Simulation summary

According to DFT-r2SCAN, a (210) slab of ordered Ga0.75Al0.25P in P-43m, #215 has a surface energy of 1.2 J/m².